Computed values

| crystal | theory | net change in energy since the start [eV] |
|---|---|---|
| Si: the Si(001) surface with 1 Ge and 3 H added, structure 56fc4d | PBEsol | -0.37 |